According to r2SCAN+D3(BJ), CBr2Se4 in Pna21 (at 1 GPa) has a longest distance from C to its first shell of neighbours of 1.852 Å and a change in volume of -6.042 %. At the DFT-LDA level, HfAuB4 in P6/mmm shows a volume of 10.0 Å³/atom. At the GGA-PBEsol level, Ba2H2Se in No. 139 shows an elastic Debye temperature of 221.8 K. At the GGA-PBEsol level, ordered Sc0.5Al0.5N in No. 12 (fixed GaAlN2 cell) shows a static permittivity of 27.5. According to GW (G0W0 from r2SCAN), selenium(IV) oxide in No. 135 (under uniaxial strain of -3.6% in the [100] direction, other dimensions fixed) has a calculated smallest direct gap of 5.483 eV and a median energy of the optical transitions of 8.924 eV. At the DFT-LDA level, AsBiSe2Te in No. 166 (remark: doubtful: it includes the strain energy of another functional's geometry) shows an energy of formation of -0.15 eV/atom. According to MACE-MPA-0 (machine-learned potential), ordered MgGeSb1.5P0.5 in No. 5 has an energy of formation of -0.11 eV/atom. According to HISS, FeNi in No. 166 has a net moment of 1.98 μB/atom. Experimentally, Fe0.5Ni0.5 (alloy, Fm-3m) has a saturation moment per atom of 1.56 μB (single crystal, 300 K, disordered, volume magnetization). At the GGA-PBEsol level, Pt5NiPdSi2 in I-4m2 (-0.5% biaxial strain in the (001) plane) shows a density of states within about 0.2 eV of the Fermi level of 0.661 states/eV per atom, an energy relative to the unstrained cell of 0.439 meV/atom and a mean in-plane stress, positive in tension of -1.075 GPa. According to GGA-PBEsol, Na2ScRuO6 in P4/mmm (P4/mmm order with 67% unlike pairs) has a density of states within about 0.4 eV of the Fermi level of 0.444 states/eV per atom, a spin polarisation near the Fermi level of 17.55 % and a largest spin moment on one atom of 0.207 μB. According to AM05, CuPd in No. 166 has a density of states within about 0.2 eV of the Fermi level of 0.479 states/eV per atom and a mean Fermi velocity of 6.153 10⁵ m/s. At the evGW0@r2SCAN level, In2O3 in Cmc21 (+3% biaxial strain in the (001) plane, other dimensions held) shows a calculated smallest direct gap of 2.598 eV. As measured, In2O3 (Ia-3) has an optical gap of 3.75 eV (undoped).